First-principles data

crystal	space group	system	method	remark	result
PtCaAs	I4_1md	r2SCAN-optimized geometry	r²SCAN+SOC + Boltzmann transport with a constant mean free path	the same calculation in r2SCAN missed its lab check; so anisotropic that a polycrystal's value can lie far from the mean	apparent carrier concentration from the magnitude of the mean Hall coefficient at 295 K 1.42 ×10²² cm⁻³; Hall mobility at 295 K divided by the mean free path in nm 1.82 cm2/V·s
amorphous InGaZnO4	-	Ga atom (bonded to 4 O; 3.92 Å from the defect) at an O vacancy holding one H (charge -1; as H on metal; the missing O was bonded to 2 In and 2 Zn; nearest metals In at 2.0 Å, Zn at 2.0 Å, In at 2.5 Å, Zn at 2.8 Å and Ga at 3.6 Å)	r²SCAN	not checked against measurements; a learned potential made the glass; it may ionize in a larger cell; metals trap two of the electrons, and in HSE06 such forms are almost never as stable as charge +1; without the cell's charged background, about 0.2 eV higher per unit of positive charge; with the core hole its sign may differ	initial-state Ga 1s core-level binding energy shift relative to the Ga average in the defect-free film -0.18 eV; initial-state Ga 1s core-level binding energy shift relative to the same atom in the defect-free structure -0.02 eV
intermediate in the aqueous cleavage of the Sn-O bond of Sn(CH3)(OH)2-OSn(OH)2CH3 (a cluster model of a tin-oxo resist) by acetic acid	-	3 further explicit waters, etchant at 1 mol/L, a path on which the metal first binds the new group; at this point: with the bond whole and a new group other than water on the metal	B3LYP-D4/C-PCM	-	internuclear distance of the scissile Sn–O bond to the leaving group 2.232 Å
methylated amorphous SiO2 with 2.8 Si-CH3/nm² and 1.4 OH/nm² (model of SiOCH)	-	reaction O-H* + MoCl5 → O-MoCl4* + HCl, 1.45 nm² supercell	r²SCAN+rVV10	one patch of a glass that a learned potential made; the slab may have a lower form	transition-state Bader charge of the reacting H atom 0.52 e; transition-state Bader charge of the reacting Mo atom 2.20 e; transition-state Bader charge of the reacting Cl atom -0.49 e
Ca-doped, O-deficient tetragonal ZrO2 (P42/nmc) with Ca on 3.12% of cation sites and compensating vacancies on 1.56% of O sites	-	coherent with the (111) plane of the polar phase at -2% biaxial strain, in its own most stable orientation, one SQS supercell (Zr31CaO63)	r²SCAN+rVV10	this method missed its lab check; functionals disagree widely	one third of the trace of the static dielectric tensor at fixed strain 43.6; out-of-plane static dielectric constant (constant strain, fourfold axis ~55° from the surface normal) 58.3; lowest principal low-frequency permittivity at constant strain, electronic plus ionic 19.6; intermediate principal static dielectric constant at constant strain 38.1; maximum principal static dielectric constant, strain-clamped 73.1
amorphous In-Ga-Zn oxide (In:Ga:Zn = 4:1:1)	-	Ga atom (bonded to 4 O; 2.45 Å from the defect) at interstitial H (charge -1; as a hydroxyl; nearest metals Zn at 2.3 Å, Ga at 2.5 Å, In at 2.5 Å, Zn at 2.7 Å and Ga at 2.8 Å)	r²SCAN	such values missed their lab check; a learned potential made the glass; it may ionize in a larger cell; metals trap two of the electrons, and in HSE06 such forms are almost never as stable as charge +1; the sign means little, as η is near 1	C_Q(⁷¹Ga) -14.1 MHz; electric field gradient asymmetry parameter 0.97
H loss from cyclo[C(CC)CHCHCHCHCH]* to the surface, giving cyclo[C(CC)CCHCHCHCH]* + H*, on Ru(10-15)	-	-	RPBE//rev-vdW-DF2	-	forward activation barrier from the adsorbed reactant 0.82 eV
wurtzite ZnO	P6_3mc	nitrogen-vacancy pair (N_O–V_Zn), charge -2, spin 1/2, about Cs symmetry, nucleus: Zn with 1 N at 1.90 Å and 3 O at 1.98 to 2.03 Å, 1.9 Å from the atom with the most spin, mean of 2 alike	DD-PBE0 on HSE06 geometries	the isotropic part lacks core polarization	isotropic hyperfine coupling constant of ⁶⁷Zn -29.8 MHz; ⁶⁷Zn dipolar hyperfine coupling T (A∥ = a_iso + 2T) -2.36 MHz
SiH3(NiPr2) on an initially clean (110) surface of NiAl	-	undissociated, 1.08 molecules/nm²	rev-vdW-DF2	the same calculation in r2SCAN+rVV10 missed its lab check; partly dissociated, with a bond stretched by over 18%	E_ad (negative values indicate attraction to the surface) -1.36 eV
GaAs(110), with one OH on each top Ga and one H on each top As	-	band of the Ga-O stretch of OH bonded to Ga (mixed with the motion of the slab's own bonds; 6 modes per cell), 1.4 nm² cell	r²SCAN+rVV10	-	intensity-weighted mean harmonic frequency 632 1/cm; harmonic freq. (deuterated, H → D) 648 1/cm
the reaction Mo(PhEt)2* + O* → Mo(cyclo[C(CHCH3)CHCHCHCHCH])(PhEt)* + OH* on Mo(110) precovered with 4.6 O per nm²	-	1.75 nm² cell, PhEt: ethylbenzene	r²SCAN+rVV10//rev-vdW-DF2	the same calculation in rev-vdW-DF2 missed its lab check on clean surfaces' barriers	transition-state energy relative to the separately adsorbed reactants 1.65 eV
Si-C bond breaking by OH⁻ in the water-solvated Si(CH3)2(OH)-CH3 cluster model of a low-permittivity organosilicate	-	reactants plus 3 explicit H2O, etchant conc. 1 M, direct non-adduct route	LC-ωPBE-D3(BJ)/SMD//B3LYP-D4	this method missed its lab check; the change with temperature is unreliable; B3LYP-D4 and ωB97M-V disagree, so the saddle may be misplaced	log10 of the per-bond transition state theory rate in s⁻¹ at 80 °C in 1 M etchant -12.4